Calculated properties

isolated Mo adatom on Cu(100) under 1.5% biaxial compressive strain by transition-state theory on r²SCAN+rVV10 (remark: not checked against measurements) -> hopping rate per path in the easiest direction at 25 °C 480000 s⁻¹, hopping rate per path in the easiest direction at 100 °C 1.1e+07 s⁻¹, hopping rate per path in the easiest direction at 250 °C 3.8e+08 s⁻¹, hopping rate per path in the easiest direction at 400 °C 2.7e+09 s⁻¹
isolated Ni atom on 2×1-reconstructed Si(100) with each dimer atom capped by one Cl by transition-state theory on r²SCAN+rVV10 (remark: this method missed its lab check on barriers; it lies within the top layers, so is no ordinary adatom) -> hopping rate per path in the easiest direction at 25 °C 1.3e-10 s⁻¹, hopping rate per path in the easiest direction at 100 °C 5.2e-06 s⁻¹, hopping rate per path in the easiest direction at 250 °C 0.90 s⁻¹, hopping rate per path in the easiest direction at 400 °C 730 s⁻¹
lone Mo adatom on an Pt-doped Mo(110) surface (1/4 of top-layer sites substituted) by transition-state theory on PBEsol with r²SCAN+rVV10's prefactor (remark: not checked against measurements; the added element's arrangement is assumed) -> hopping rate per path in the easiest direction at 25 °C 5.3e-06 s⁻¹, hopping rate per path in the easiest direction at 100 °C 0.019 s⁻¹, hopping rate per path in the easiest direction at 250 °C 210 s⁻¹, hopping rate per path in the easiest direction at 400 °C 37000 s⁻¹
a single Mo adatom on Ru(0001) with Ag in a quarter of its top layer by transition-state theory on RPBE with PBEsol's prefactor (remark: not checked against measurements; the added element's arrangement is assumed) -> hopping rate per path in the easiest direction at 25 °C 7.6e-24 s⁻¹, hopping rate per path in the easiest direction at 100 °C 1.1e-16 s⁻¹, hopping rate per path in the easiest direction at 250 °C 1.6e-08 s⁻¹, hopping rate per path in the easiest direction at 400 °C 0.00054 s⁻¹
Si adatom on bare GaN(10-10) by transition-state theory on PBEsol with r²SCAN+rVV10's prefactor (remark: the same calculation in r2SCAN+rVV10 missed its lab check on barriers; the adatom is metastable, as it's lower once it enters or rearranges the surface; the prefactor is assumed, and may be tenfold off) -> hopping rate per path in the easiest direction at 25 °C 3.7e+07 s⁻¹, hopping rate per path in the easiest direction at 100 °C 3.6e+08 s⁻¹, hopping rate per path in the easiest direction at 250 °C 4.9e+09 s⁻¹, hopping rate per path in the easiest direction at 400 °C 2.1e+10 s⁻¹
isolated W adatom on clean Ta-terminated θ-TaN(0001) by transition-state theory on RPBE with rev-vdW-DF2's prefactor (remark: the same calculation in r2SCAN+rVV10 missed its lab check on barriers) -> hopping rate per path in the easiest direction at 25 °C 4.5e+06 s⁻¹, hopping rate per path in the easiest direction at 100 °C 6e+07 s⁻¹, hopping rate per path in the easiest direction at 250 °C 1.2e+09 s⁻¹, hopping rate per path in the easiest direction at 400 °C 6e+09 s⁻¹
a single O adatom on bare TiN(111), ending in Ti by transition-state theory on rev-vdW-DF2 (remark: the same calculation in r2SCAN+rVV10 missed its lab check on barriers; the program warned about an electronic state) -> hopping rate per path in the easiest direction at 25 °C 11000 s⁻¹, hopping rate per path in the easiest direction at 100 °C 620000 s⁻¹, hopping rate per path in the easiest direction at 250 °C 6.4e+07 s⁻¹, hopping rate per path in the easiest direction at 400 °C 8.3e+08 s⁻¹
isolated Cu adatom on Rh(111) covered with 0.25 ML of S by transition-state theory on r²SCAN+rVV10 with PBEsol's prefactor (remark: not checked against measurements; the program warned about an electronic state; the slab's magnetism may be an artefact; the added element's arrangement is assumed) -> hopping rate per path in the easiest direction at 25 °C 2.6e+07 s⁻¹, hopping rate per path in the easiest direction at 100 °C 2.3e+08 s⁻¹, hopping rate per path in the easiest direction at 250 °C 2.8e+09 s⁻¹, hopping rate per path in the easiest direction at 400 °C 1.1e+10 s⁻¹
Ta on graphene (one adsorbed atom) by transition-state theory on r²SCAN+rVV10 (remark: this method missed its lab check on barriers) -> hopping rate per path in the easiest direction at 25 °C 120 s⁻¹, hopping rate per path in the easiest direction at 100 °C 15000 s⁻¹, hopping rate per path in the easiest direction at 250 °C 3.6e+06 s⁻¹, hopping rate per path in the easiest direction at 400 °C 7.6e+07 s⁻¹
a single Ag adatom on Pt(111) by transition-state theory on r²SCAN+rVV10 (remark: this method missed its lab check on barriers; the program warned about an electronic state; only a scale, as the barrier is under 3 kT) -> hopping rate per path in the easiest direction at 250 °C 9.5e+10 s⁻¹, hopping rate per path in the easiest direction at 400 °C 1.8e+11 s⁻¹
a single Cu adatom on W(110) with In in a quarter of its top layer by transition-state theory on RPBE with r²SCAN+rVV10's prefactor (remark: not checked against measurements; the added element's arrangement is assumed) -> hopping rate per path in the easiest direction at 25 °C 8.6 s⁻¹, hopping rate per path in the easiest direction at 100 °C 1800 s⁻¹, hopping rate per path in the easiest direction at 250 °C 840000 s⁻¹, hopping rate per path in the easiest direction at 400 °C 2.5e+07 s⁻¹
single tantalum atom on the (111) face of iridium by transition-state theory on RPBE with r²SCAN+rVV10's prefactor (remark: the same calculation in r2SCAN+rVV10 missed its lab check on barriers) -> hopping rate per path in the easiest direction at 25 °C 1000 s⁻¹, hopping rate per path in the easiest direction at 100 °C 79000 s⁻¹, hopping rate per path in the easiest direction at 250 °C 1.1e+07 s⁻¹, hopping rate per path in the easiest direction at 400 °C 1.7e+08 s⁻¹
isolated Co adatom on Ni(111) under 1.5% biaxial compressive strain by transition-state theory on r²SCAN+rVV10 with RPBE's prefactor (remark: not checked against measurements; only a scale, as the barrier is under 3 kT) -> hopping rate per path in the easiest direction at 25 °C 2.1e+11 s⁻¹, hopping rate per path in the easiest direction at 100 °C 3.5e+11 s⁻¹, hopping rate per path in the easiest direction at 250 °C 6e+11 s⁻¹, hopping rate per path in the easiest direction at 400 °C 8.2e+11 s⁻¹
single Ni adatom on monolayer MoS2 under 1.5% of biaxial tension by transition-state theory on r²SCAN+rVV10 (remark: this method missed its lab check on barriers) -> hopping rate per path in the easiest direction at 25 °C 0.013 s⁻¹, hopping rate per path in the easiest direction at 100 °C 11 s⁻¹, hopping rate per path in the easiest direction at 250 °C 24000 s⁻¹, hopping rate per path in the easiest direction at 400 °C 1.7e+06 s⁻¹
a single Mo adatom on Co(0001) with Zr in a quarter of its top layer by transition-state theory on r²SCAN+rVV10 with RPBE's prefactor (remark: not checked against measurements; functionals disagree on its spin; the added element's arrangement is assumed) -> hopping rate per path in the easiest direction at 25 °C 0.062 s⁻¹, hopping rate per path in the easiest direction at 100 °C 38 s⁻¹, hopping rate per path in the easiest direction at 250 °C 56000 s⁻¹, hopping rate per path in the easiest direction at 400 °C 3.2e+06 s⁻¹
single Au atom adsorbed on clean orthorhombic NiSi(010) (Pnma axes, b shortest) by transition-state theory on RPBE with r²SCAN+rVV10's prefactor (remark: the same calculation in r2SCAN+rVV10 missed its lab check on barriers; the thin slab distorts; the surface is metastable, as it has a lower form) -> hopping rate per path in the easiest direction at 25 °C 2.4e+10 s⁻¹, hopping rate per path in the easiest direction at 100 °C 5.5e+10 s⁻¹